First-principles data

Within r2SCAN+rVV10, a Br atom (bonded to Hf; Br-Hf 2.50 Å; one of 2 alike) of intact adsorbed HfBr4 on amorphous SiO2 terminated with 2.1 OSiMe3 and 2.1 OH per nm² (at a coverage of 0.69/nm²) (remark: one small patch, and a learned potential made the glass; the surface is metastable, as it has a lower form) is found to have a z coordinate relative to the highest non-hydrogen atom of the slab without adsorbate of 0.2 angstrom.
The reaction H2(g) + CH3* → H* + CH4(g) (exchange with a surface group; the molecule's H atom bonds to the surface group's C atom, and the rest of the molecule stays on the surface) at a surface In atom on otherwise clean InN(10-10) surface (co-adsorbed H on an adjacent N, slab supercell with 1.61 nm² surface area per side) was studied in transition-state theory on rev-vdW-DF2//r2SCAN+rVV10 (remark: not checked against measurements), where its decadic logarithm of the rate per available site in 1/s, from the gas phase over the barrier, at 1 Torr and 400 °C equals -4.3, its decadic logarithm of the rate per available site in 1/s, from the gas phase over the barrier, at 1 Torr and 550 °C equals -3.0 and its decadic logarithm of the rate per available site in 1/s, from the gas phase over the barrier, at 1 Torr and 700 °C equals -2.0.
Within r2SCAN with HSE06 band edges, a Ru interstitial defect in antiferroelectric lead zirconium oxide (at the chemical-potential limit giving the lowest formation energy, Δμ(Ru) = 0 eV (elemental reference)) (remark: a lower state may be missing; not converged with the cell's size; not checked against measurements) is found to have an E_f(q = -3, EF = E_VBM) of 13.25 eV.
An O atom (bonded to 3 Ga; 3.36 Å from the defect) at an O vacancy (charge +2; the missing O was bonded to 3 Ga; nearest metals Ga at 1.8 Å, Ga at 2.4 Å, Ga at 2.6 Å, Ga at 2.9 Å and Ga at 3.3 Å) in amorphous oxide of Ga and Zn in the atomic ratio 5:1 was studied in r²SCAN (remark: not checked against measurements; a learned potential made the glass; includes a lasting rearrangement of the glass; without the cell's charged background, about 0.2 eV higher per unit of positive charge; with the core hole its sign may differ), where its O 1s binding energy shift without final-state effects, relative to the O average in the defect-free film equals 0.18 eV and its O 1s binding energy shift in the initial-state approximation, relative to the same atom without the defect equals -0.06 eV.
Within r2SCAN+rVV10, a Si dangling bond (backed by three Si, a centre of the Pb family) near the interface of Si0.75Ge0.25(110)/SiO2 interface with Si0.75Ge0.25 pseudomorphically strained to Si (0.7 Å into the Si0.75Ge0.25 from interface 2, total charge 0, reaction: Si-H + H2O → Si-OH + H2) (remark: one path at one site in one model; the bonds that change differ from those named; not checked against measurements) is found to have a transition-state energy ETS referenced to the isolated neutral passivated dangling bond and H2O(g) of 1.49 eV.
Hg replacing Sn in rutile stannic oxide (P42/mnm) (M_tot = 2 μ_B at q = 0, M_tot = 1 μ_B at q = -1) was studied in r²SCAN (remark: from an extrapolated curve; such barriers missed their lab check, and real ones can be far lower), where its classical thermal barrier for electron capture from the 1D configuration-coordinate model, starting charge state 0 equals 0.01 eV.
Within PBE0-D3(BJ)//ωB97X-D3(BJ), the gas-phase oxidative addition Ru(Me-amd)2(CO) + CH3OH → RuH(Me-amd)2(CH3O)(CO) (Me-amd: N,N'-dimethylacetamidinate) (remark: the same calculation in ωB97M-V missed its lab check on activation energies; part of the path wasn't followed, so the barrier may be higher) is found to have a ΔH‡ (298 K, singlet path, vs. separated reactants) of 71.1 kJ/mol.
An O atom (bonded to 2 In, 1 Ga and 1 Zn; 3.97 Å from the defect) at an O vacancy holding one H (charge +1; as H on metal; the missing O was bonded to 2 In and 1 Ga; nearest metals In at 1.9 Å, In at 2.1 Å, Ga at 2.7 Å, Ga at 3.1 Å and Ga at 3.4 Å) in amorphous 3:2:1 indium-gallium-zinc oxide was studied in HSE06 on r2SCAN geometries (remark: such values missed their lab check; a learned potential made the glass), where its ¹⁷O quadrupole coupling constant (C_Q) equals -2.75 MHz.
Within binary-encounter-Bethe (BEB) theory on G0W0 levels//ωB97X-D3(BJ), gaseous CoOBr (name: bromooxocobalt) (remark: not checked against measurements) is found to have a total cross section for ionization by electron impact at 12 eV of 0.284 Å², a total cross section for ionization by electron impact at 15 eV of 1.49 Å², a total cross section for ionization by electron impact at 20 eV of 3.44 Å², a total cross section for ionization by electron impact at 30 eV of 6.00 Å², a total cross section for ionization by electron impact at 50 eV of 8.19 Å² and a total cross section for ionization by electron impact at 70 eV of 8.76 Å².
the surface reaction NH* + O* → OH* + N* on the Pt(111) surface was studied in harmonic transition-state theory on r2SCAN+rVV10//rev-vdW-DF2 (remark: the same calculation in rev-vdW-DF2 missed its lab check on barriers), where its log10 of the forward rate constant in s⁻¹ at 200 °C, per site at unit coverages equals -4.0, its log10 of the forward rate constant in s⁻¹ at 300 °C, per site at unit coverages equals -1.0, its log10 of the forward rate constant in s⁻¹ at 400 °C, per site at unit coverages equals 1.2 and its log10 of the reverse rate constant in s⁻¹ at 300 °C, per site at unit coverages equals 2.2.
Within r2SCAN+rVV10//rev-vdW-DF2, HCHO* → CH2* + O* on Ru(0001) precovered with 11.8 F/nm² (slab cell with a surface area of 1.02 nm²) (remark: not checked against measurements) is found to have a surface reaction energy ΔE, each adsorbate in its own cell of 0.55 eV.
gaseous Hf(NMe2)3(OSiH3) (name: tris(dimethylamido)(siloxo)hafnium) was studied in PBE0-D3(BJ)//ωB97X-D3(BJ) (remark: not checked against measurements), where its IP_vert equals 7.55 eV and its first adiabatic ionization energy equals 6.95 eV.
Substitutional Mg on the Zn site at the S-core 30° Shockley partial in zinc(II) sulfide (F-43m) (Burgers vector 1/6⟨112⟩, line along ⟨110⟩, glide plane (111), core structure: glide set, unreconstructed, one defect per 15.2 Å of line) was studied in HSE06 on r2SCAN geometries (remark: not checked against measurements), where its most stable charge state at the dislocation core with the Fermi level at mid-gap equals 0.00 e, its most stable charge state in the bulk with the Fermi level at mid-gap equals 0.00 e and its +2/0 charge-state transition energy at the dislocation core, referenced to the bulk valence band edge equals 1.45 eV.
Within optB86b-vdW on r2SCAN geometries, Na impurity in dipalladium silicide (P-62m) (rich limits from the elemental reference phases or the onset of spontaneous vacancy formation, neglecting secondary compound phases) (remark: not checked against measurements) is found to have an equilibrium interstitial diffusion activation energy Q in the Pd-rich limit, measured from its lowest-energy site of 3.84 eV and an equilibrium interstitial diffusion activation energy Q in the Si-rich limit, measured from its lowest-energy site of 3.83 eV.
Within HSE06 on r2SCAN geometries, a Ga atom (bonded to 4 O; 3.92 Å from the defect) at interstitial H (charge +1; as a hydroxyl; nearest metals Zn at 2.3 Å, Zn at 2.4 Å, Zn at 2.5 Å, Zn at 2.6 Å and In at 2.8 Å) in amorphous In-Ga-Zn oxide (In:Ga:Zn = 1:3:6) (remark: such values missed their lab check; a learned potential made the glass; includes a lasting rearrangement of the glass; the sign means little, as η is near 1) is found to have a ⁷¹Ga quadrupole coupling constant (C_Q) of 15.7 MHz.
A C atom (in C5H4; bonded to 2 C, and to 2 Cu of the surface) of the adsorbed product of the step C5H5* → C5H4* + H* (earlier: Cp is adsorbed alone) on bare Cu(111) (coverage 1.14 per nm²) was studied in r2SCAN+rVV10 (remark: the product may have lower forms), where its bond distance R(C–C) equals 1.45 angstrom, its distance from C to the nearest surface Cu atom equals 2.00 angstrom, its maximum C–Cu bond distance to the substrate equals 2.18 angstrom and its z coordinate relative to the highest non-hydrogen atom of the slab without adsorbate equals 1.7 angstrom.